Calculated properties

| compound | symmetry | system | theory | work function φ [eV] |
|---|---|---|---|---|
| InIrO₄ | P2₁/c | (0 0 1) surface plane, O termination above O and InIr | r²SCAN | 5.92 |
| La2RuRh3As4 | P-4m2 | (100) surface, ending in LaRh2As2 over LaRuRhAs2 | r²SCAN | 3.99 |
| Sc₂AuGa₂ | P4/mbm | (1 1 0) surface plane, half a layer of Sc termination above 2 Au | r²SCAN | 3.39 |
| PdSe | P4₂/m | (0 0 1) surface plane, Pd termination above 2 Se | r²SCAN | 5.36 |
| LaPtO₃ | Pbcm | (1 1 0) surface plane, 2 O termination above La | r²SCAN | 4.02 |
| SrSn | Cmcm | (001) surface, ending in half a plane of SrSn over SrSn | r²SCAN | 3.33 |
| CuMg6ZnO8 | P4/mmm | (101) surface, ending in Mg2O2 over CuMgO2 | r²SCAN | 3.56 |
| YPt₅Al₂ | I4/mmm | (0 0 1) surface plane, 2 Pt termination above 2 Al | r²SCAN | 5.42 |